Simulation summary

| crystal | symmetry | system | method | theoretical lowest direct bandgap [eV] |
|---|---|---|---|---|
| Y2Cl3Br3 | Pm | - | HSE | 4.527 |
| Ba2TiSnO6 | Fm-3m | - | LDA | 3.003 |
| Ba2ZrTiO6 | P4/mmm | - | LDA | 1.929 |
| Li5TaO5 | C2/m | - | HSE | 5.420 |
| tin disulfide | - | 2D slab | HSE | 2.749 |
| AuLi7O4 | R-3m | - | GLLB-SC | 5.090 |
| β-stannous fluoride | P212121 | - | r²SCAN | 4.135 |
| β-tungsten disilicide | - | - | HSE | 1.176 |
| BaSrZrPbO6 | F-43m | - | GGA-PBEsol | 2.653 |
| GeZr2O6 | Immm | at 4 GPa | GGA-PBEsol | 1.072 |
| Cu2ScAlO4 | C2/m | +1% uniaxial strain along [010] | r²SCAN | 2.335 |
| AlBP2 | P-6m2 | - | r2SCAN+rVV10 | 0.675 |